Simulation summary

transition-state theory on rev-vdW-DF2//r2SCAN+rVV10 run on amorphous SiO2 surface with an OH density of 4.1 nm⁻², reaction O-H* + MoO2Cl2 → O-MoO2Cl* + HCl at a full inhibitor layer of trimethoxy(propyl)silane (bound by Si(nPr)(OMe)3 + H* → SiC5H13O2* + CH4O; 2.8 per nm²), supercell area 1.45 nm², p_gas = 10 Pa (remark: not checked against measurements; one patch of a glass that a learned potential made; the slab has a lower form; with estimated vibrations) finished: Arrhenius activation energy for reaction from the adsorbed state (400 °C) = 1.42 eV, log10 of the forward rate constant from the adsorbed state (s⁻¹) at 400 °C = 0.7, log10 of the reverse rate constant in s⁻¹ at 400 °C = 12.7, decadic logarithm of the reaction probability per incident molecule at 400 °C = -14.3
transition-state theory on rev-vdW-DF2//r2SCAN+rVV10 run on a-Si3N4 with 4.3 NH2/nm² and 4.3 NH/nm², reaction [C5H7O2]* + Mo(cht)(CO)3 → [C5H7O2]Mo(cht)(CO)2* + CO (Mo(cht)(CO)3 = tricarbonyl(cycloheptatriene)molybdenum) at a full inhibitor layer of acetylacetone (enol) (bound by Hacac + NH2* → C5H7O2* + NH3; 3.4 per nm²), less one molecule per cell,, supercell area 1.16 nm², p_gas = 10 Pa (remark: not checked against measurements; an unconfirmed saddle; its edge-sharing tetrahedra may be unusually reactive; one patch of a glass that a learned potential made; the slab has a lower form; with estimated vibrations) finished: Arrhenius activation energy for reaction from the adsorbed state (250 °C) = 1.49 eV, log10 of the forward rate constant from the adsorbed state (s⁻¹) at 250 °C = -1.0, log10 of the reverse rate constant in s⁻¹ at 250 °C = 8.5, decadic logarithm of the reaction probability per incident molecule at 250 °C = -13.4